| Crystal | Symmetry | Theory | Remark | Computed bandgap energy [eV] | lab value |
|---|---|---|---|---|---|
| Rb2CaMgCl6 | P-3m1 | HSE06 | - | 6.31 | - |
| Ag2NaSe4Ta | I-42m | HSE06 | - | 2.31 | - |
| VNiPd6 | Pm | r2SCAN | - | 0.00 | - |
| fluorite-type N2U | - | HSE06 | - | 1.46 | - |
| double perovskite Cs2F6InNa | - | HSE06 | - | 7.82 | - |
| LiAgO2 | Cmme | r2SCAN | - | 0.91 | - |
| ScRhV2O8 | C2/m | HSE06 | - | 3.19 | - |
| UGeTe | P21/m | r2SCAN | - | 0.00 | - |
| FHOZn | Pnma | DD-r2SCANH with spin-orbit coupling | - | 7.16 | FHOZn (Pna21): optical gap 3.6 eV (298 K, direct transition assumed, UV-Vis Tauc plot) |
| YOAt | R-3m | HSE06+D3 | - | 2.26 | - |
| NaSe2Y | R-3m | r2SCAN+rVV10 | - | 2.22 | - |
| NdRhSi3 | I4mm | r2SCAN | 4f levels left out | 0.00 | - |